DFT results

| Compound | Symmetry | System | Theory | Remark | Result |
|---|---|---|---|---|---|
| HfSi2 | Cmcm | (110) surface, C49 structure, axes c < a < b, 17.7 Å slab, relaxed in the 1×1 cell, cut between atomic planes 0.70 Å apart, with Si outermost on both sides, on one of the slab's two faces, for the Hf atom 1.97 Å below the outermost atom | DFT (r2SCAN) | r2SCAN probably overstates the clean faces' magnetism; may depend on the slab's thickness; the slab may have begun to change phase, so it may depend on the thickness | outward displacement from the ideal bulk position -0.05 Å; lateral displacement relative to the bulk-terminated position 0.01 Å; Bader effective charge Q 1.45 e; minimum Hf-Si distance 2.646 Å; magnetic moment on the atom 0.00 μ_B |
| TaN | P-62m | (10-10) surface, ε-phase structure, 18.0 Å slab, relaxed in the 1×1 cell, cut between atomic planes 1.50 Å apart, with Ta and N outermost on one side and Ta on the other, on the side cut with Ta outermost, for the Ta atom 1.36 Å below the outermost atom | DFT (r2SCAN) | r2SCAN probably overstates the clean faces' magnetism; may depend on the slab's thickness | outward displacement from the ideal bulk position -0.02 Å; lateral displacement relative to the bulk-terminated position 0.01 Å; Bader effective charge Q 2.01 e; minimum Ta-N distance 2.152 Å; magnetic moment on the atom 0.01 μ_B |
| ZrO2 | No. 137 | (101) face, tetragonal structure, 17.8 Å slab, relaxed in the 1×1 cell, cut between atomic planes 1.17 Å apart, with O outermost on both sides, for the O atom 0.21 Å below the outermost atom | DFT (r2SCAN) | - | outward displacement from the ideal bulk position 0.03 Å; lateral displacement relative to the bulk-terminated position 0.02 Å; Bader effective charge Q -1.35 e; minimum O-Zr distance 2.12 Å |
| TiSi2 | No. 63 | (010) face, C49 structure, axes a < c < b, 20.3 Å slab, relaxed in the 1×1 cell, cut between atomic planes 1.57 Å apart, with Si outermost on both sides, for the Si atom 2.43 Å below the outermost atom | DFT (r2SCAN) | - | outward displacement from the ideal bulk position 0.01 Å; lateral displacement relative to the bulk-terminated position 0.00 Å; Bader effective charge Q -0.46 e; shortest Si-Si interatomic distance 2.507 Å |
| Pd2Al3 | No. 164 | (11-20) face, D5₁₃, relaxed 1×1 cell, 16.9 Å slab, Pd-Al terminated on both surfaces, cut plane between layers 2.11 Å apart, Al located 2.09 Å under the topmost atom | DFT (r2SCAN) | - | outward displacement from the ideal bulk position 0.02 Å; lateral displacement relative to the bulk-terminated position 0.01 Å; Bader effective charge Q 1.75 e; minimum Al-Pd distance 2.514 Å |
| SiO2 | No. 152 | (11-20) face, α-quartz structure, 17.2 Å slab, relaxed in the 1×1 cell, a corrugated cut whose sides interlock by 1.41 Å, with O outermost on both sides, on one of the slab's two faces, for the Si atom 1.20 Å below the outermost atom | DFT (r2SCAN) | may depend on the slab's thickness; the slab may have begun to change phase, so it may depend on the thickness; the clean faces are a reconstruction, which may need heat to form | outward displacement from the ideal bulk position -0.49 Å; lateral displacement relative to the bulk-terminated position 1.01 Å; Bader effective charge Q 3.22 e; minimum Si-O distance 1.595 Å |
| TiO2 | No. 136 | (111) face, rutile-type, 15.3 Å slab relaxed in a 1×1 cell, corrugated cut interlocking by 0.24 Å, O-terminated on both sides, one face, O atom 0.12 Å below the outermost atom | DFT (r2SCAN) | may depend on the slab's thickness; the clean faces are a reconstruction, which may need heat to form | outward displacement from the ideal bulk position 0.22 Å; lateral displacement relative to the bulk-terminated position 0.71 Å; Bader effective charge Q -1.06 e; minimum O-Ti distance 1.759 Å |
| MoSi2 | - | step along [1-10] on the (110) surface, C11b structure, unreconstructed, one layer high, from the vicinal (3 3 -2) surface with terraces 11.7 Å wide, lowest-energy edge termination in PBEsol at midway chemical potentials, whose least coordinated atom is Si with 5 neighbours, with 1 more Si atom per period than the crystal and its terraces would have, for the Si atom with 7 neighbours within 3.13 Å | DFT (PBEsol) | - | outward relaxation perpendicular to the vicinal surface relative to the bulk-terminated position -0.06 Å; average bond length change relative to bulk -1.5 % |